First-principles data

At the TASK on r²SCAN+rVV10 geometries level, a shorted capacitor of polar (Pca21) ZrO2 (001) between W(110) electrodes (10 cation planes thick, bcc W strained to fit the film, abrupt single-domain model, polarization counted from cubic fluorite) (remark: the same calculation in r2SCAN+rVV10 missed its lab check; includes any change in the interface's bonding) shows a change in the electron barrier on polarization switching (pointing away from the electrode minus toward it) of -0.32 eV. According to RPBE on r²SCAN+rVV10 geometries, an orthorhombic (Pca2_1) Hf0.5Zr0.5O2(001) ferroelectric capacitor with Mo(110) electrodes at zero bias (8 cation planes thick, ordered alloy, bcc Mo strained to fit the film, abrupt single-domain model, polarization counted from cubic fluorite, with Ta in place of all the outermost cations and 1/2 O added for each outermost cation at its top interface, at the bottom electrode) (remark: the same calculation in r2SCAN+rVV10 missed its lab check; includes any change in the interface's bonding) has a change in the electron barrier on polarization switching (pointing away from the electrode minus toward it) of 0.09 eV. According to LDA on r²SCAN+rVV10 geometries, a shorted Hf0.5Zr0.5O2 FeCAP (Pca21 phase, (001) orientation) with RuAl(110) on both sides (8 cation planes thick, ordered alloy, CsCl-type RuAl strained to fit the film, abrupt single-domain model, polarization counted from cubic fluorite, with 1/2 O added for each outermost cation at its top interface, at the bottom electrode) (remark: the same calculation in r2SCAN+rVV10 missed its lab check; includes any change in the interface's bonding) has a change in the electron barrier on polarization switching (pointing away from the electrode minus toward it) of -0.08 eV. According to LDA on r²SCAN+rVV10 geometries, a short-circuited VN(111)/ZnO(0001)/VN(111) capacitor with a wurtzite film and V-terminated electrodes (monodomain film 8 cation layers thick, rock-salt-type VN strained into registry with it) (remark: the same calculation in r2SCAN+rVV10 missed its lab check; an electrode reconstructed; an interface reacted; carriers spilled into the film in r2SCAN+rVV10, so barriers and fields reflect a pinned band edge, not the interface; includes any change in the interface's bonding) has a change in the electron barrier on polarization switching (pointing away from the electrode minus toward it) of -0.95 eV.